compound & space group & case & functional & remark & result \\
\hline
wurtzite aluminium nitride & - & substitutional lithium on the aluminum site adjacent to a missing nitrogen atom (Li_{Al}–V_{N}), charge +2, spin 1/2, about Cs symmetry, nucleus: N with 3 Al at 1.82 to 1.85 Å and 1 Li at 1.86 Å, 3.31 Å from the atom with the most spin, mean of 2 alike & PBEsol on HSE06 geometries & - & isotropic hyperfine parameter A_iso of ¹⁴N 3.52 MHz; ¹⁴N dipolar HFCC A_dip (A∥ = A_iso + 2A_dip) 4.68 MHz; ¹⁴N quadrupole coupling constant e²qQ/h -0.57 MHz; Voronoi atomic spin population ρ 0.097 electrons \\
wurtzite gallium(III) nitride & P6₃mc & substitutional silicon on the gallium site adjacent to the nitrogen self-interstitial (Si_{Ga}–Nᵢ), charge +1, spin 1/2, about Cs symmetry, nucleus: N with 1 N at 1.35 Å and 2 Ga at 1.90 Å, part of the defect and with the most spin & hybrid DFT (HSE06) & - & isotropic hyperfine parameter A_iso of ¹⁴N 30.0 MHz; ¹⁴N dipolar HFCC A_dip (A∥ = A_iso + 2A_dip) 35.5 MHz; ¹⁴N quadrupole coupling constant e²qQ/h -3.57 MHz; EFG asymmetry (V_xx − V_yy)/V_zz 0.18; Voronoi atomic spin population ρ 0.675 electrons; N_s↑ − N_s↓ in the atom's PAW sphere 0.019 electrons \\
c-boron nitride & - & substitutional magnesium on the boron site adjacent to substitutional magnesium on the boron site (Mg_{B}–Mg_{B}), charge 0, spin 1, about C2v symmetry, nucleus: N with 3 B at 1.51 to 1.53 Å and 1 Mg at 1.84 Å, 2.75 Å from the atom with the most spin, mean of 2 alike & r2SCAN on HSE06 geometries & probably depends on the cell's size; in a test radical the isotropic part was over 25% off the all-electron value & isotropic hyperfine parameter A_iso of ¹⁴N 4.12 MHz; ¹⁴N dipolar HFCC A_dip (A∥ = A_iso + 2A_dip) 3.76 MHz \\
beta-Si3N4 & P63/m & Ge on Si's site next to Si on N's site, charge +2, spin 1/2, on the N site with 3 Si at a mean 1.74 Å, about Cs symmetry, nucleus: N with 3 Si at 1.72 to 1.79 Å, 2.5 Å from the atom with the most spin, mean of 2 alike & r2SCAN on HSE06 geometries & in a test radical the isotropic part was over 25% off the all-electron value & isotropic hyperfine parameter A_iso of ¹⁴N 11.5 MHz; ¹⁴N dipolar HFCC A_dip (A∥ = A_iso + 2A_dip) 2.00 MHz \\